DFT results

Si, iron–hydrogen defect pair (Fe_i–H_i), charge +2, spin 3/2, about Cs symmetry, nucleus: Fe with 10 Si at 2.42 to 2.81 Å, part of the defect and with the most spin | DFT-HSE06 (remark: transition-metal guests' couplings missed their lab check; the orbital term is left out, and may be large) | ⁵⁷Fe hyperfine principal value of smallest magnitude -11.4 MHz | ⁵⁷Fe hyperfine principal value of intermediate magnitude -14.3 MHz | largest-magnitude principal component of A(⁵⁷Fe) -18.1 MHz | ⁵⁷Fe Fermi contact hyperfine term due to core spin polarization -30.1 MHz
alpha-Al2O3 (space group R-3c, No. 167), iron on the aluminum site, charge +2, spin 3/2, about C3 symmetry, nucleus: Fe with 6 O at 1.80 to 1.91 Å, part of the defect and with the most spin | DFT-HSE06 (remark: transition-metal guests' couplings missed their lab check; the orbital term is left out, and may be large) | ⁵⁷Fe hyperfine principal value of smallest magnitude -14.1 MHz | ⁵⁷Fe hyperfine principal value of intermediate magnitude -14.2 MHz | largest-magnitude principal component of A(⁵⁷Fe) -14.2 MHz | ⁵⁷Fe Fermi contact hyperfine term due to core spin polarization -32.1 MHz